{"compound": "Zn3Tl3AlGa2O12", "space_group": "Cm, #8", "method": "WC", "remark": "doubtful: it includes the strain energy of another functional's geometry", "energy of mixing from ZnTlGaO4 and ZnTlAlO4 in the R3m structure [meV/atom]": -1.531}
{"compound": "Mn2Fe2Co", "space_group": "Cm, #8", "method": "PBEsol", "remark": "doubtful", "magnetic moment [μB/atom]": 0.30}
{"compound": "Al", "system": "(311) surface slab, approximately 11 Å thick, with Ti on the outermost Al sites", "method": "PBE", "spin polarisation near the Fermi level [%]": 31.32, "largest spin moment on one atom [μB]": 0.600}
{"compound": "TaWS4", "space_group": "P-3m1, #164", "system": "substitutional As on the S site (AsS) (site 4 of 4), with 12.5% arsenic", "method": "LDA", "density of states within about 0.4 eV of the Fermi level [states/eV per atom]": 0.325}
{"compound": "GaAl2PAs2", "space_group": "Imm2, #44", "system": "(010) face, 18.0 Å thick film", "method": "AM05", "remark": "doubtful: it includes the strain energy of another functional's geometry", "surface energy [J/m2]": 0.81}
{"compound": "TiNbC", "space_group": "P3m1, #156", "system": "neutral vacant Nb site (VNb), periodic cell with 27 atoms", "method": "PBEsol", "mean outward shift of the defect site's first shell of neighbours [Å]": 0.048, "largest shift of a host atom [Å]": 0.091}
{"compound": "CuBiTeSe", "space_group": "Pmc2_1, #26", "system": "(010) face, 13.1 Å thick film", "method": "PBE", "surface energy [J/m2]": 0.13}
{"compound": "zinc-blende ZnS", "space_group": "F-43m", "system": "(110) surface, 9.6 Å film", "method": "PBE", "mean distance to the nearest neighbour [Å]": 2.311, "distance between the film's outermost nuclei [Å]": 7.956, "shortest distance between two atoms [Å]": 2.275}
{"compound": "Cd8Se4Te3S", "space_group": "R3m", "method": "PBE", "density [g/cm³]": 5.353, "mean distance to the nearest neighbour [Å]": 2.688, "lattice constant a [Å]": 8.945, "lattice constant c [Å]": 21.89, "mean distance from Te to its 4 nearest neighbours [Å]": 2.822, "mean distance from S to its 4 nearest neighbours [Å]": 2.621}
{"compound": "InSi19C20", "space_group": "R3m, #160", "method": "r2SCAN", "remark": "doubtful: the moment doesn't fit the electron count, so bands are partly filled on this k-mesh", "largest spin moment on one atom [μB]": 0.133}
{"compound": "BP", "space_group": "P3m1, #156", "system": "substitutional C on the P site (CP) (site 1 of 2), substituted fraction x = 1/18", "method": "rev-vdW-DF2", "net spin moment of the cell [μB]": 0.902, "largest spin moment on one atom [μB]": 0.034}
{"compound": "GaAl2N3", "space_group": "Cm, #8", "system": "substitutional Pb on the Al site (PbAl) (site 4 of 4), substituted fraction x = 1/12", "method": "PBEsol+D3", "net spin moment of the cell [μB]": 0.926, "largest spin moment on one atom [μB]": 0.201}